reaction 1/2 [RhCl(PF3)2]2(g) + 4/3 Al(CH3)3(g) → RhAl(s) + 1/3 AlCl3(g) + 2 PF3(g) + 4 CH3(g) by ωB97M(2) with measured sublimation enthalpies and rev-vdW-DF2's formation energy of the solid (remark: the same calculation in ωB97M-V missed its lab check) => change in enthalpy on reaction, ΔH, at 298 K 4.96 eV
the gas-phase dissociation SiH2(PMe3) → SiH(PMe3) + H by PBE0-D3(BJ)//ωB97X-D3(BJ) (remark: not checked against measurements) => 0 K bond dissociation energy 3.09 eV
Al solute at the Σ13 (510)/[001] symmetrical tilt grain boundary of bcc Mo, on a Mo site at a distance of 1.3 Å from the grain boundary plane, 1 solute atom per 0.76 nm² of boundary by r²SCAN (remark: this method missed its lab check) => solute segregation energy, referenced to a substitutional site in bulk Mo (negative values favour segregation) -0.31 eV
sellaite (MgF2), zirconium substituting for magnesium (ZrMg), Δμi = 0 for all elements, relative to the elemental phases by r²SCAN with HSE06 band edges (remark: an unsure finite-size correction; not checked against measurements) => defect formation enthalpy with the Fermi energy at midgap 0.33 eV, most stable charge state with the Fermi level at midgap 2 e
the reaction CH2CH* → C2H2* + H* on Si-terminated Mo5Si3(110) by optB88-vdW//rev-vdW-DF2 (remark: not checked against measurements) => energy change of the surface reaction, each species adsorbed on its own -0.34 eV
otherwise H-terminated Ge(110), band of the antisymmetric Si-H stretch of SiH3 bonded to Si (one mode per cell) at the reacting site after the step Si2H6(g) → Si2H5* + H* (at two bonded surface atoms (bare Ge and bare Ge)), lateral cell size 1.4 nm² by PBEsol (remark: the product may have lower forms) => harmonic frequency ω 2157 cm-1
gas-phase reaction CF3C(O)CCOH → CF3C(O)CCO + H by a collision-limit estimate on ωB97M(2)//PBE0-D3(BJ) with Lindemann falloff (remark: not checked against measurements) => log10 of the upper limit to the rate constant in s⁻¹ at 300 °C in 100 Pa of N2 -10.0
gas-phase dissociation Ru(CO)4(NCMe) → Ru(CO)3(NCMe) + CO, NCMe: acetonitrile by B2GP-PLYP-D3(BJ)//ωB97X-D3(BJ) (remark: not checked against measurements) => 0 K bond dissociation energy 1.17 eV
the aqueous cleavage of the Si-O bond of Si(OSiH3)2(NH2)-OSiH3 (a cluster model of silicon oxynitride) by F⁻, 3 further explicit waters, etchant at 1 mol/L, an alternative to the lowest path found, associative path by ωB97M-V/C-PCM//B3LYP-D4 (remark: this method missed its lab check) => free energy of activation ΔG_act (25 °C, max. rise from reactants or any prior minimum) 80.0 kJ/mol
gas-phase reaction Si(CH3)3(OH) → Si(CH3)2(O) + CH4 by rev-vdW-DF2//PBE0-D3(BJ) (remark: not checked against measurements) => ΔHr(T = 298 K) 140.6 kJ/mol
hydroxylated low-quartz SiO2(0001) with 9.7 geminal Si-OH per nm², etch step (*O)2Si(OH)2 + HF(g) + HF(g) → (*O)SiF(OH)2 + *OH + HF(g) (HF breaking the Si-O back bond, with a second HF as the proton's relay), lateral cell area of 1.44 nm² by HSE06-D3(BJ)//r²SCAN+rVV10 (remark: not checked against measurements; a better way to the gas may need less) => desorption energy of the product molecule 0.38 eV
CuAu-I ordered InGaAs2 (space group P-4m2, no. 115), complex of a missing arsenic atom and antimony substituting for arsenic (VAs–SbAs), alloy with ordered site occupancies, in the most stable geometry found along its diffusion pathway by HSE06 (remark: a rival form or path lies close; not checked against measurements) => lowest principal value of the defect elastic dipole, q = +1, Fermi energy at the valence-band maximum (expansion positive) -6.1 eV, intermediate principal component of the defect elastic dipole in charge state +1, Fermi energy at the valence-band maximum, positive for a defect that expands the host 1.6 eV, largest principal value of the elastic dipole tensor in charge state +1 with the Fermi level at the VBM (positive for lattice expansion) 9.1 eV
non-crystalline Ga-Zn oxide of metal composition Ga:Zn = 1:1, Zn atom (neighbours O at 1.88, 1.94, 1.99 and 2.17 Å; nearest metal Zn at 2.91 Å; 2.65 Å from the defect) at an O vacancy (charge +2; the missing O was bonded to 2 Ga and 1 Zn; nearest metals Zn at 2.7 Å, Ga at 2.7 Å, Ga at 3.1 Å, Zn at 3.7 Å and Ga at 3.8 Å) by LAK on r²SCAN geometries (remark: such values missed their lab check; a learned potential made the glass) => zinc-67 quadrupolar coupling C_Q 28.9 MHz, asymmetry parameter of the nuclear quadrupole interaction 0.51
reactant complex of the gas-phase insertion TiCpCl3 + SiH2 → Ti(SiH2Cl)CpCl2, singlet spin state by PBE0-D3(BJ)//ωB97X-D3(BJ) (remark: not checked against measurements) => relative enthalpy ΔH at 298 K (isolated reactants taken as zero) -100.5 kJ/mol
Al(111)/w-Al0.67Sc0.33N(0001)/Al(111) capacitor in short circuit, 8 cation planes thick, ordered alloy with zigzag chains of the rarer cation, fcc Al strained to fit the film, abrupt single-domain model, with 1/3 F added for each outermost cation at its top interface, polarized away from the top interface, at the interface that the polarization points away from by r²SCAN+rVV10 (remark: not checked against measurements; an electrode reconstructed) => distance between the film's outermost cation plane and the first electrode plane 3.25 Å, buckling of the interfacial electrode plane 1.57 Å, total Bader charge in the interface-side half of the electrode slab 8.32 e/nm², Bader atomic charge averaged over the film's outermost F atoms -1.00 e, Bader atomic charge averaged over the film's outermost N atoms -2.23 e, maximum protrusion of film fluorine beyond the film's outermost cations 2.80 Å
wurtzite AlN with Mg on 37.5% of the cation sites and W on 12.5% of the cation sites, stress-free, one quasi-random Al24Mg18W6N48 cell by r²SCAN+rVV10 => ECN of Al 3.8, average bond length of Al 1.887 Å, ECN of Mg 3.8, average bond length of Mg 2.063 Å, ECN of W 3.9, average bond length of W 1.881 Å